Simulation summary

Bi₃Cs₁₂CuO₁₁ in P1 was studied in the study of doping limits (r2SCAN+rVV10, against HSE06's band edges), where its n-type doping limit below the conduction band minimum equals 0.65 eV. Within the study of doping limits (r2SCAN+rVV10, against HSE06's band edges), AlCl₈Nb in Immm is found to have an n-type doping limit below the conduction band minimum of -0.62 eV. Within the study of doping limits (r2SCAN, against HSE06's band edges), ordered Sn₀.₅Ge₀.₂₅Si₀.₂₅ in I4̄2d is found to have an n-type doping limit below the conduction band minimum of -0.45 eV and a Fermi-level limit for hole doping, measured upward from the top of the valence band of -1.11 eV. hexagonal GeSb4Te7 in P-3m1 was studied in the study of doping limits (r2SCAN+rVV10, against HSE06's band edges), where its n-type doping limit below the conduction band minimum equals 0.53 eV and its Fermi-level limit for hole doping, measured upward from the top of the valence band equals -0.08 eV. Ga12SbAs2P9 in I222 was studied in the study of doping limits (r2SCAN+rVV10, against HSE06's band edges), where its n-type doping limit below the conduction band minimum equals 0.00 eV and its Fermi-level limit for hole doping, measured upward from the top of the valence band equals -0.70 eV. Within the study of doping limits (r2SCAN+rVV10, against HSE06's band edges), GeLi₂SrTe₄ in I4̄2m is found to have an n-type doping limit below the conduction band minimum of -0.22 eV. Within the study of doping limits (r2SCAN, against HSE06's band edges), yttrium carbodiimide (Y₂(CN₂)₃) in C2/m is found to have an n-type doping limit below the conduction band minimum of -0.23 eV and a Fermi-level limit for hole doping, measured upward from the top of the valence band of 1.18 eV. Ge₅Mg₂Se₁₂Sn in P312 was studied in the study of doping limits (r2SCAN+rVV10, against HSE06's band edges), where its n-type doping limit below the conduction band minimum equals -0.35 eV. Na6SeS5 in P-62m was studied in the study of doping limits (r2SCAN+rVV10, against HSE06's band edges), where its n-type doping limit below the conduction band minimum equals 0.48 eV and its Fermi-level limit for hole doping, measured upward from the top of the valence band equals -0.56 eV. Within the study of doping limits (r2SCAN, against HSE06's band edges), lithium niobite (LiNbO₂) is found to have an n-type doping limit below the conduction band minimum of 0.43 eV. Ga₇Se₁₀ in R32 was studied in the study of doping limits (r2SCAN+rVV10, against HSE06's band edges), where its n-type doping limit below the conduction band minimum equals 0.53 eV. Within the study of doping limits (r2SCAN+rVV10, against HSE06's band edges), Cl₂NNb in C2/m is found to have an n-type doping limit below the conduction band minimum of -0.36 eV. Within the study of doping limits (r2SCAN, against HSE06's band edges), CuH₅KLa in Ama2 is found to have an n-type doping limit below the conduction band minimum of 0.49 eV. Within the study of doping limits (r2SCAN+rVV10, against HSE06's band edges), BiIn₂LaS₆ in Pmn2₁ is found to have an n-type doping limit below the conduction band minimum of 0.25 eV. CsP₂RbSn₂ in Pmc2₁ was studied in the study of doping limits (r2SCAN, against HSE06's band edges), where its n-type doping limit below the conduction band minimum equals -0.38 eV. Br₂P₂S₃SeZn₈ in P4̄ was studied in the study of doping limits (r2SCAN, against HSE06's band edges), where its n-type doping limit below the conduction band minimum equals 1.12 eV, its Fermi-level limit for hole doping, measured upward from the top of the valence band equals 1.12 eV and its lower of the two doping limits, each measured into the gap from its band edge equals 1.12 eV. Li₂MgSe₄Sn in Pc was studied in the study of doping limits (r2SCAN+rVV10, against HSE06's band edges), where its n-type doping limit below the conduction band minimum equals 0.86 eV, its Fermi-level limit for hole doping, measured upward from the top of the valence band equals 0.88 eV and its lower of the two doping limits, each measured into the gap from its band edge equals 0.86 eV. Within the study of doping limits (r2SCAN+rVV10, against HSE06's band edges), AlCl₆Ir in Fdd2 is found to have an n-type doping limit below the conduction band minimum of 0.76 eV and a Fermi-level limit for hole doping, measured upward from the top of the valence band of -1.35 eV. RbMgSb in P4/nmm was studied in the study of doping limits (r2SCAN, against HSE06's band edges), where its n-type doping limit below the conduction band minimum equals -0.34 eV. Within the study of doping limits (r2SCAN, against HSE06's band edges), Al₁₇H₃P₁₈ in Cm is found to have an n-type doping limit below the conduction band minimum of 0.74 eV, a Fermi-level limit for hole doping, measured upward from the top of the valence band of 1.16 eV and a lower of the two doping limits, each measured into the gap from its band edge of 0.74 eV. ordered Sn₀.₁Si₀.₉ in P2/c was studied in the study of doping limits (r2SCAN+rVV10, against HSE06's band edges), where its n-type doping limit below the conduction band minimum equals -0.94 eV and its Fermi-level limit for hole doping, measured upward from the top of the valence band equals -1.33 eV. Al₄Ca₄PrTb₃Te₁₆ in P1 was studied in the study of doping limits (r2SCAN+rVV10, against HSE06's band edges), where its n-type doping limit below the conduction band minimum equals 0.75 eV, its Fermi-level limit for hole doping, measured upward from the top of the valence band equals 1.15 eV and its lower of the two doping limits, each measured into the gap from its band edge equals 0.75 eV. Within the study of doping limits (r2SCAN, against HSE06's band edges), Cu3POSe3 in Cm is found to have an n-type doping limit below the conduction band minimum of 1.21 eV. BeSe₂Zn in Pm was studied in the study of doping limits (r2SCAN, against HSE06's band edges), where its n-type doping limit below the conduction band minimum equals 0.87 eV.